cubic Cu [#225], constant hydrostatic P = 4 GPa, tension ∥ [111], other σij relaxed, σ and ε referenced to the state under P alone / r2SCAN (remark: past the first instability in r2SCAN) / true axial stress σt under 12.5% tensile strain 22.6 GPa / true axial stress σt under 15% tensile strain 24.9 GPa / true axial stress σt under 17.5% tensile strain 26.4 GPa / true axial stress σt under 18.1% tensile strain 26.6 GPa / true axial stress σt under 18.8% tensile strain 26.9 GPa / true axial stress σt under 20% tensile strain 27.3 GPa